intermetallic CaPt4Ag (space group F-43m) by HSEsol (remark: doubtful) => D(E) averaged from about 0.4 eV below to about 0.4 eV above EF 0.352 states/eV per atom
intermetallic Mg4Pd5Cu (space group P4/mmm) by optB88-vdW => theoretical Eg 0.00 eV
TaVCrC2 (tantalum vanadium chromium carbide) (space group R3m), (11-20) facet, 4.5 Å film by DFT-HSE06 (remark: doubtful: it includes the strain energy of another functional's geometry) => surface formation energy 3.21 J/m²
Rb3KH4 (space group Pm-3m), neutral K vacancy, 32-atom cell by r2SCAN+D3(BJ)-ATM => max. atomic spin moment ms 0.084 Bohr magnetons
BiSn2In4Co4Sb (space group Pm) by DFT (LDA) (remark: doubtful: it includes the strain energy of another functional's geometry) => mixing energy relative to Co2In2SnSb and Co2In2SnBi in the R3m structure 0.579 meV per atom
intermetallic Ag2Al (space group Cm) by DFT-PBEsol => D(E) averaged from about 0.4 eV below to about 0.4 eV above EF 0.272 states/eV per atom
FeGe5N6O3 (space group P1), close pair by PET-OMat-S (machine-learned potential) => pair interaction energy (negative = attractive) 0.430 eV
TaHf3SiC (space group Aem2) by DFT-r2SCAN => ΔHf -0.46 eV atom⁻¹
ScZr4 (space group C2/m) by DFT-r2SCAN => D(E) averaged from about 0.4 eV below to about 0.4 eV above EF 1.381 states/eV per atom
delafossite AgInO2 (space group R-3m), Fe substituting for In, 25% Fe by DFT-PBEsol => theoretical gap between the highest occupied and lowest unoccupied levels 0.159 eV
intermetallic VPtGa (space group I4mm), (110) facet, 7.8 Å film by DFT-HSE06 => D(E) averaged from about 0.2 eV below to about 0.2 eV above EF 0.555 states/eV per atom
A15 Ta3Au (space group Pm-3n), In substituting for Au, 1 in 8 by vdW-DF3-opt2 (remark: doubtful: it includes the strain energy of another functional's geometry) => substitution energy 0.69 eV
intermetallic Mg2Pd3Sn2 (space group R3m), neutral Sn-site vacancy (11-fold site), 28-atom cell by HISS => D(E) averaged from about 0.4 eV below to about 0.4 eV above EF 0.255 states/eV per atom
Ca3Pd2As4 (space group C2/m) by HSE12s+SOC => D(E) averaged from about 0.2 eV below to about 0.2 eV above EF 0.280 states/eV per atom
IrNiSe4 (space group C2/m), sheet, 1 layer by rev-vdW-DF2 => vacuum work function 5.37 eV
LiNbO3-type TaLiO3, Rh-for-Ta substitution, 1 in 8 by RS-DDH => theoretical largest gap near EF 1.584 eV, theoretical gap between the highest occupied and lowest unoccupied levels 0.000 eV, total spin moment ms of the cell 2 Bohr magnetons, max. atomic spin moment ms 1.060 Bohr magnetons [measured: undoped TaLiO3 (R3c): band gap = 4.7 eV]